DFT results

Q: What does r2SCAN with spin–orbit coupling give for La3CuSiS7 (space group P6_3)?
A: The undoped Seebeck coefficient (a, 900 K) is -798 μV/K and the undoped Seebeck coefficient (c, 900 K) is -1094 μV/K.